Computed values

rhombohedral GeTe in R3m, No. 160, polar rhombohedral structure, in uniaxial strain normal to (11-20), lateral lattice held / r²SCAN (remark: past the first instability in r2SCAN) / distance between the Ge-Te neighbours that the load stretches most (at 24% tensile strain) 3.837 Å / distance between the Ge-Te neighbours that the load stretches most (at 27% tensile strain) 3.915 Å / distance between the Ge-Te neighbours that the load stretches most (at 30% tensile strain) 4.000 Å